DFT results

| crystal | space group | method | 589 nm index of refraction with vibration direction approximately normal to (100) | refractive index along the b axis at 589 nm | refractive index n for 589 nm light polarised at 8° to the c axis |
|---|---|---|---|---|---|
| monoclinic C14H14Cu2I2N4 | C2/c | r2SCAN+rVV10 shifted to the HSE06 gap | 1.95 | 2.52 | 2.80 |